Simulation summary

With r2SCAN+rVV10, we obtain for the (11-20) facet of cesium hexafluoroaurate(V) (space group No. 166) (16.1-Å-thick slab) a VBM depth below vacuum of 9.16 eV. Calculations on AuSn4Sb3(110) (space group No. 31) (12.0-Å-thick slab) with rMS-RPBEl yield a VBM depth below vacuum of 4.33 eV. With BLYP, we obtain for the (11-20) surface of CsCaSbCl6 (space group P312) (3.5 Å film) a VBM depth below vacuum of 6.47 eV. With PBEsol, we obtain for ordered Mg0.5Cd0.5S(010) (space group No. 8) (8.1-Å-thick slab) a VBM depth below vacuum of 6.32 eV. With r2SCAN, we obtain for a neutral Se-site vacancy (4-fold site) in a sheet of ScSe2 (supercell size: 36 atoms) a VBM depth below vacuum of 6.18 eV. With HSE06, we obtain for the (11-20) surface of Sn4GeTe5 (space group R-3m) (8.8 Å film) a VBM depth below vacuum of 4.57 eV. With AM05, we obtain for La3NPSb(110) (space group No. 11) (11.5-Å-thick slab) a VBM depth below vacuum of 3.07 eV. With r2SCAN+rVV10, we obtain for a neutral H-site vacancy (site 4 of 4) in a sheet of CuC3NH4I (supercell size: 40 atoms) a VBM depth below vacuum of 4.55 eV.